Simulation summary

We ran DFT (r2SCAN) on a Zn atom (bonded to 4 O; 3.67 Å from the defect) at an O vacancy holding two H (charge 0; as two H on metals; the missing O was bonded to 2 Ga and 1 Zn; nearest metals Ga at 1.8 Å, Zn at 1.9 Å, Ga at 2.2 Å, Zn at 3.2 Å and Ga at 3.2 Å) in amorphous Ga-Zn oxide (Ga:Zn = 1:1) (remark: such values missed their lab check; a learned potential made the glass) and found that its quadrupole coupling C_Q of ⁶⁷Zn is 9.3 MHz and its field-gradient asymmetry η is 0.38.

We ran RPBE ΔSCF on r²SCAN+rVV10 geometries on a C atom (in CO; bonded to O, and to 3 Ru of the surface; one of 2 alike) of reacted Cr(CO)6 (split into C4CrO4 (on Ru) and 2 × CO (on Ru)) on Ru(0001) (clean surface) (areal coverage of 0.99 per square nanometer) (remark: not checked against measurements; other products may be lower) and found that its core-level C 1s binding-energy shift (relative to C bonded to O and Cr in gaseous Cr(CO)6, after adding the adsorbate-free surface's work function) is -3.37 eV.

We ran DFT (r2SCAN) on an Al–vacancy defect pair (Al_Si–V_N) in beta-Si3N4 (P63/m, No. 176) (+2 charge state, on the 3-fold coordinated N site (N–Si = 1.73 Å)) (remark: such values missed their lab check; the frozen core may make Si's shifts 10 to 20% too large) and found that its initial-state Si 2p binding-energy shift from the perfect crystal (mean over 2 atoms 3.2 Å from the defect's centre) is 1.83 eV and its initial-state Si 2p binding-energy shift from the perfect crystal (mean over 2 atoms 3.5 Å from the defect's centre) is 0.64 eV.

When the surface reaction BH2_ads → BH_ads + H_ads on single-crystal Ir(211) is calculated with optB88-vdW//rev-vdW-DF2 (remark: not checked against measurements), the reaction energy (each species adsorbed separately) is -0.82 eV.